Computed values

PoCl2 (P4/mmm, tetragonal), initially P4/mmm / PET-MAD-S 1.6 (machine-learned potential) / elastic stiffness coefficient c11 94.21 GPa / elastic stiffness coefficient c12 19.44 GPa / elastic stiffness coefficient c13 35.93 GPa / elastic stiffness coefficient c33 101.4 GPa / elastic stiffness coefficient c44 -8.86 GPa
In4BiS3 (I4/mmm) / HSE06 / mean density of states in a window of roughly ±0.2 eV centred on EF 0.307 states/eV per atom
Na2H11PO8 (Pmn2_1, orthorhombic), uniaxial strain ∥ [100]: +3% / rVV10 (remark: without LO-TO splitting) / highest phonon wavenumber at q = 0 (without LO–TO splitting) 3440 cm-1
Sr5CaO6 (C2/m, monoclinic), -3% (010) biaxial strain, out-of-plane dimension fixed / PBEsol / theoretical band gap 3.0 eV
MgInGaSiO6 (R3, rhombohedral) / MACE-MPA-0 (machine-learned potential) / incompressibility 169 GPa
Co2In (C2/m, monoclinic) / MACE-MPA-0 (machine-learned potential) / softest optical mode frequency at q = 0 (negative if unstable) 66.99 cm-1
Ca2NiN2 (C2/m) / PBEsol / Debye temperature from elastic wave velocities 440.5 K
MgBeZn4S6 (Cm), +2% uniaxial strain along [100], other dimensions held / r2SCAN / theoretical band gap 3.2 eV
V2MnRu3 (P4/mmm, tetragonal) / PBEsol (remark: not the ground state) / cell volume per atom 13 Å^3/atom
stannite Cu2HgGeS4 (I-42m, tetragonal), +2% (100) biaxial strain, out-of-plane dimension fixed / HSE06 / theoretical minimum direct band gap 1.073 eV / strain energy 7.284 meV/atom / direction-averaged in-plane stress σip (positive for tension) 2.766 GPa; vs experimental value: unstrained Cu2HgGeS4 (high-temperature orthorhombic, Pmn21): band gap = 1.6 eV
Cd4Zn2S3Te3 (Cm), -0.5% biaxial strain in the (001) plane / HSE06 / lattice constant a 22.66 angstrom / b-axis length 4.233 angstrom / c 6.952 angstrom / ρ 5.275 g/cm3 / average distance from each atom to its closest neighbor 2.542 angstrom / minimum distance from S to its nearest neighbors 2.441 angstrom
HfFe5 (F-43m, cubic) / r2SCAN / Debye temperature from elastic wave velocities 439.1 K
Be2Ge2P3As (C2, monoclinic) / TASK / theoretical band gap 1.3 eV
InGa6Sb7 (R3m, rhombohedral) / PBEsol / cell volume per atom 29 Å^3/atom
C26H12Br4FeO2S12 (C2/c, monoclinic) / r2SCAN / magnetization M 0.1 μ_B/atom
HfPd (P4/nmm, tetragonal), +3% equibiaxial strain in (110) / LDA / mean density of states in a window of roughly ±0.2 eV centred on EF 0.947 states/eV per atom / mean Fermi velocity ⟨vF⟩ 2.292 10⁵ m/s
LiNbCoAl (F-43m, cubic), uniaxial strain ∥ [110]: -1.6% / WC / theoretical minimum direct band gap 0.858 eV
Pt3Ni3Zn2 (Pmmm) / r2SCAN / cell volume per atom 13 Å^3/atom
CuGaSeTe (R3m) / rVV10 / formation enthalpy -0.1 eV atom⁻¹
Mg2HgZnSe3S (Cm, monoclinic), P = 3 GPa / r2SCAN / effective mass of electrons 0.18 m0
COS (R3m, rhombohedral) / rVV10 / VRH shear modulus G 4.39 GPa / E_Hill 11.29 GPa / elastic stiffness coefficient c11 12.96 GPa / elastic stiffness coefficient c12 6.34 GPa / elastic stiffness coefficient c13 1.80 GPa
CaInVF6 (P312, trigonal), uniaxial strain ∥ [0001]: +2% / HSE06 / largest on-site spin moment 1.867 μB / strain energy 0.153 meV/atom / uniaxial stress σ (positive in tension) 0.419 GPa
C6H4N2Se (P21/c), at 6 GPa / rev-vdW-DF2 (remark: doubtful: the result may have an error that comes from the set-up or the analysis) / effective mass of electrons 2.97 m0
K2PbHfSe4 (P2/m, monoclinic) / r2SCAN / theoretical minimum direct band gap 0.938 eV